a-InGaZnO4, O atom (bonded to 3 In, 1 Ga and 1 Zn; 2.48 Å from the defect) at an O vacancy holding one H (charge +1; as H on metal; the missing O was bonded to 1 In, 1 Ga and 2 Zn; nearest metals Ga at 2.0 Å, Zn at 2.2 Å, Zn at 2.4 Å, In at 3.0 Å and Ga at 3.1 Å); LAK on r²SCAN geometries (remark: such values missed their lab check; a learned potential made the glass); ¹⁷O C_Q: 2.20 MHz
amorphous multicomponent oxide with In, Ga and Zn cations in a mole ratio of 2:1:1, O atom (bonded to 2 In and 1 Zn at 1.96 to 2.09 Å), pristine structure from quench run 4; r²SCAN with semicore states (remark: such values missed their lab check; a learned potential made the glass); ¹⁷O C_Q: 5.17 MHz
amorphous multicomponent oxide with In, Ga and Zn cations in a mole ratio of 3:1:1, O atom (bonded to 2 In, 1 Ga and 1 Zn; 2.77 Å from the defect) at an O vacancy (charge 0; the missing O was bonded to 3 In and 1 Ga; nearest metals Ga at 1.6 Å, In at 1.8 Å, In at 2.4 Å, In at 2.7 Å and In at 3.4 Å); HSE06 on r²SCAN geometries (remark: such values missed their lab check; a learned potential made the glass); ¹⁷O C_Q: 1.44 MHz
amorphous multicomponent oxide with In, Ga and Zn cations in a mole ratio of 1:1:2, O atom (bonded to 1 In and 3 Zn at 1.97 to 2.25 Å), pristine structure from quench run 3; LAK on r²SCAN geometries (remark: such values missed their lab check; a learned potential made the glass); ¹⁷O C_Q: -4.35 MHz
amorphous multicomponent oxide with In, Ga and Zn cations in a mole ratio of 4:1:1, O atom (bonded to 2 In and 2 Zn at 1.97 to 2.21 Å), pristine structure from quench run 4; DFT (r2SCAN) (remark: such values missed their lab check; a learned potential made the glass); ¹⁷O C_Q: 1.98 MHz; quadrupolar asymmetry parameter ηQ: 0.62
amorphous multicomponent oxide with In, Ga and Zn cations in a mole ratio of 4:2:3, O atom (bonded to 1 In, 1 Ga and 2 Zn; 3.14 Å from the defect) at an O vacancy (charge 0; the missing O was bonded to 2 In and 2 Ga; nearest metals Ga at 1.5 Å, Ga at 1.9 Å, In at 2.4 Å, In at 2.5 Å and Zn at 3.5 Å); HSE06 on r²SCAN geometries (remark: such values missed their lab check; a learned potential made the glass; it may ionize in a larger cell); ¹⁷O C_Q: 4.11 MHz
amorphous multicomponent oxide with In, Ga and Zn cations in a mole ratio of 1:3:6, O atom (bonded to 2 Ga and 2 Zn; 3.00 Å from the defect) at an O vacancy (charge 0; the missing O was bonded to 1 In, 2 Ga and 1 Zn; nearest metals Ga at 1.6 Å, Ga at 1.7 Å, Zn at 1.8 Å, In at 2.8 Å and Ga at 3.2 Å); LAK on r²SCAN geometries (remark: such values missed their lab check; a learned potential made the glass); ¹⁷O C_Q: 2.67 MHz
In-Zn-O in the amorphous phase (In:Zn at. ratio 1:1), O atom (bonded to 1 In and 2 Zn at 1.90 to 2.11 Å), pristine structure from quench run 3; r²SCAN with semicore states (remark: such values missed their lab check; a learned potential made the glass); ¹⁷O C_Q: 2.20 MHz
amorphous multicomponent oxide with In, Ga and Zn cations in a mole ratio of 3:1:2, O atom (bonded to 4 In; 3.11 Å from the defect) at an O vacancy (charge +2; the missing O was bonded to 3 In and 1 Zn; nearest metals In at 2.4 Å, In at 2.5 Å, In at 2.6 Å, Zn at 2.8 Å and In at 3.5 Å); LAK on r²SCAN geometries (remark: such values missed their lab check; a learned potential made the glass); ¹⁷O C_Q: 2.51 MHz
a-In2O3, O atom (bonded to 4 In; 3.49 Å from the defect) at an O vacancy (charge +2; the missing O was bonded to 3 In; nearest metals In at 2.2 Å, In at 2.4 Å, In at 2.6 Å, In at 3.2 Å and In at 3.6 Å); HSE06 on r²SCAN geometries (remark: such values missed their lab check; a learned potential made the glass); ¹⁷O C_Q: 2.31 MHz
In-Zn-O in the amorphous phase (In:Zn at. ratio 1:3), O atom (bonded to 4 Zn; 3.03 Å from the defect) at interstitial H (charge -1; as a hydroxyl; nearest metals Zn at 2.4 Å, In at 2.5 Å, Zn at 2.6 Å, In at 2.6 Å and Zn at 2.8 Å); DFT (r2SCAN) (remark: such values missed their lab check; a learned potential made the glass; metals trap two of the electrons, and in HSE06 such forms are almost never as stable as charge +1; includes a lasting rearrangement of the glass); ¹⁷O C_Q: 2.00 MHz; quadrupolar asymmetry parameter ηQ: 0.68
amorphous In-Ga oxide (In:Ga = 3:1), O atom (bonded to 4 In; 3.26 Å from the defect) (the higher in coupling of 2 such) at interstitial H (charge -1; as H on metal; nearest metals In at 1.8 Å, In at 1.9 Å, Ga at 2.8 Å, Ga at 3.0 Å and Ga at 3.7 Å); HSE06 on r²SCAN geometries (remark: such values missed their lab check; a learned potential made the glass; usually not the lowest form at this charge); ¹⁷O C_Q: 2.39 MHz